formula; system; theory; result
tetragonal (P42/nmc) ZrO2 with La on 12.5% of the cation sites and compensating vacancies on 3.12% of the O sites; stress-free, one quasi-random Zr28La4O62 cell; r²SCAN+rVV10; "effective coordination number of lanthanum 7.6; average bond length of La 2.436 Å; effective coordination number of zirconium 6.7; average bond length of Zr 2.158 Å; effective coordination number of oxygen 3.4; average bond length of O 2.176 Å"
antipolar orthorhombic (Pbca) HfO2 with La on 3.12% of the cation sites, Al on 3.12% of the cation sites and compensating vacancies on 1.56% of the O sites; stress-free, one quasi-random Hf30LaAlO63 cell; r²SCAN+rVV10; "effective coordination number of lanthanum 6.5; average bond length of La 2.423 Å; effective coordination number of hafnium 6.7; average bond length of Hf 2.130 Å; effective coordination number of aluminum 5.6; average bond length of Al 1.963 Å"